Simulation summary

crystal, system, method, remark, energy of the final state relative to the neutral dangling bond alone and NH3 in the gas [eV]
Ge dangling bond backed by two Si and one Ge near the interface of SiO2 on relaxed Si0.75Ge0.25(001), "0.9 Å into the Si0.75Ge0.25 from interface 1, total charge 0, reaction: Ge• + NH3 → Ge-NH2 + H", RPBE, "one path at one site in one model; the bonds that change differ from those named; the released atom ends up bonded, not free; not checked against measurements", 1.66
silicon dangling bond back-bonded to three oxygen atoms near the interface of SiO2 with Si0.5Ge0.5(001) coherently strained to Si, "3.6 Å into the amorphous SiO2 from interface 2, total charge 0, reaction: Si• + NH3 → Si-NH2 + H", RPBE, one path at one site in one model; the bonds that change differ from those named; an end point may not be fully relaxed; the products have a lower arrangement; not checked against measurements, 0.50